GGA-PBE predicts that Ga8Al2AsP3Sb6 in P1 has a mixing energy relative to Ga4AlAs2Sb3 and Ga4AlP2Sb3 in the Cm structure of -1.298 meV per atom.